| Compound | Symmetry | System | Functional | Remark | Result |
|---|---|---|---|---|---|
| TaMoSe<sub>3</sub>Te | P3m1 | Nb<sub>Mo</sub>, 1/4 substitution | optB88-vdW | doubtful | electronic density of states near the Fermi level (within about 0.4 eV) 0.567 states/eV per atom |
| Nb2Ti2CN3 | Cmmm | neutral N vacancy (next to 2 Nb and 4 Ti), 32-atom cell | DFT-PBEsol | - | electronic density of states near the Fermi level (within about 0.4 eV) 0.372 states/eV per atom |
| HfNbCN | R3m | Ti<sub>Nb</sub>, 1/7 substitution | DFT-PBE | - | electronic density of states near the Fermi level (within about 0.4 eV) 0.323 states/eV per atom |
| SnGe3 | P3m1 | P substituting for Sn, 11.1% P | r2SCAN+rVV10 | - | electronic density of states near the Fermi level (within about 0.4 eV) 0.132 states/eV per atom |
| In<sub>2</sub>PSb | R3m | S<sub>Sb</sub>, 1/7 substitution | DFT-PBEsol | - | electronic density of states near the Fermi level (within about 0.4 eV) 0.122 states/eV per atom |
| Ga2Al3 | C2/m | Zn substituting for Ga, 1 in 12 | DFT-PBEsol | doubtful | electronic density of states near the Fermi level (within about 0.4 eV) 0.365 states/eV per atom |
| NbSeTe | P-6m2 | As<sub>Se</sub> (site 1 of 2), 1/12 substitution | PBE+D3(BJ) | doubtful | electronic density of states near the Fermi level (within about 0.4 eV) 0.816 states/eV per atom |
| TaWMo<sub>2</sub>P<sub>4</sub> | Pmm2 | - | WC | - | electronic density of states near the Fermi level (within about 0.4 eV) 0.379 states/eV per atom |
| 6R-CaSi2 | R-3m | - | DFT (LDA) | - | electronic density of states near the Fermi level (within about 0.4 eV) 0.193 states/eV per atom |
| GaAlNAs | P3m1 | neutral Al<sub>Ga</sub>, simulation box of 36 atoms | DFT-PBEsol | doubtful | electronic density of states near the Fermi level (within about 0.4 eV) 0.147 states/eV per atom |
| skutterudite cobalt triphosphide | - | - | rSCAN | doubtful | electronic density of states near the Fermi level (within about 0.4 eV) 0.035 states/eV per atom |
| Pt2Mo-type VNi2 | Immm | neutral V vacancy, 27-atom cell | DFT-r2SCAN | - | electronic density of states near the Fermi level (within about 0.4 eV) 0.916 states/eV per atom |
| CuAu<sub>7</sub> | Fm-3m | - | DFT-r2SCAN | - | electronic density of states near the Fermi level (within about 0.4 eV) 0.278 states/eV per atom |
| rocksalt scandium(III) nitride | Fm-3m | - | DFT (LDA) | - | electronic density of states near the Fermi level (within about 0.4 eV) 0.041 states/eV per atom; Hill-averaged shear modulus G<sub>H</sub> 177.9 GPa; polycrystalline Young's modulus (Hill) 423.4 GPa; C<sub>11</sub> 467.7 GPa; C<sub>12</sub> 107.7 GPa; C<sub>44</sub> 176.5 GPa |
| Zr2As3P | Pm | neutral P vacancy (7-fold site), 24-atom cell | DFT-PBEsol | - | electronic density of states near the Fermi level (within about 0.4 eV) 0.314 states/eV per atom |
| ZrNbN<sub>2</sub> | P-6m2 | neutral V<sub>N</sub>, simulation box of 36 atoms | DFT-r2SCAN | - | electronic density of states near the Fermi level (within about 0.4 eV) 0.390 states/eV per atom |